Computed values

[DFT-r2SCAN] monoclinic Pd8Al2Te [C2/m]: first-neighbor distance r(Pd–Al) = 2.45 Å, first-neighbor distance r(Pd–Te) = 2.67 Å
[r2SCAN+U+rVV10] monoclinic KSrMnCl5 [C2/c]: Mn magnetic moment = 4.34 μB
[r2SCAN+rVV10] monoclinic K2CuTe2 [C2/m]: Te 5p orbital occupancy per atom = 4.9, occupied Te 5p band centre relative to E_F = -1.94 eV
[DFT-r2SCAN] orthorhombic V3Fe4Al [Pmmm]: V 3d orbital occupancy per atom = 3.9, occupied V 3d band centre relative to E_F = -2.47 eV, Fe 3d orbital occupancy per atom = 6.8, occupied Fe 3d band centre relative to E_F = -2.82 eV, Al 3p orbital occupancy per atom = 2.7, occupied Al 3p band centre relative to E_F = -3.75 eV
[r2SCAN+rVV10] RbLaHgCl6 [P-31c]: V_zz at the Rb nucleus = -0.025 ×10²¹ V/m², asymmetry parameter η of the Rb EFG tensor = 0.00, unsigned quadrupole coupling constant (QCC) of Rb = 0.082 MHz, highest zero-field quadrupole resonance frequency of the Rb nuclei = 0.041 MHz, V_zz at the La nucleus = 1.17 ×10²¹ V/m², asymmetry parameter η of the La EFG tensor = 0.00
[r2SCAN+rVV10 shifted to the HSE06 gap] tetragonal Cs5AgO2Te [P4/mmm]: computed energy difference ΔE (absorption onset minus band gap) = 0.66 eV, energy at which direct absorption first reaches 10 per micrometre = 3.43 eV, linear absorption coefficient (direct transitions, 589 nm) = 0.00 per μm, maximum theoretical PV efficiency for a 0.5-micrometer-thick absorber (direct absorption only) = 4.4 %
[DFT-r2SCAN] hexagonal Pd8Se [P-62m]: Im ε_inter at ħω = 0.5 eV = 156, Im ε_inter at ħω = 0.75 eV = 92, Im ε_inter at ħω = 1 eV = 60, Im ε_inter at ħω = 1.25 eV = 56, Im ε_inter at ħω = 1.5 eV = 34, Im ε_inter at ħω = 2 eV = 20
[r2SCAN+rVV10] CsTbGeBr6 [P312] (remark: 4f levels left out): energy above hull (E_hull) = 50 meV per atom, D_calc = 3.92 g/cm3
[r2SCAN+rVV10] monoclinic C17H15BrO2 [P2_1]: Br 4p orbital occupancy per atom = 5.0, occupied Br 4p band center relative to the valence band maximum = -2.74 eV
[DFT-r2SCAN] monoclinic Ba3Al2Ge4 [C2/m]: elastic modulus c46 = -4.6 GPa
[DFT-r2SCAN] orthorhombic Mg3Ir4Ge4 [Immm]: Fermi-level density of states = 0.26 per eV per atom
[DFT-r2SCAN] KScSiS4 [P21]: mean Bader effective charge Q_B of K = 0.86 e, mean Bader effective charge Q_B of Sc = 1.90 e, mean Bader effective charge Q_B of Si = 2.73 e, mean Bader effective charge Q_B of S = -1.37 e